1. HfO8Ti2W (Pm, No. 6): GGA-PBEsol shortest distance from Ti to its first shell of neighbours 1.920 Å, longest distance from Ti to its first shell of neighbours 2.046 Å
2. SnTe4Ti (P2/m, No. 10): PBE+D3(BJ) shortest distance from Ti to its first shell of neighbours 2.749 Å, longest distance from Ti to its first shell of neighbours 2.770 Å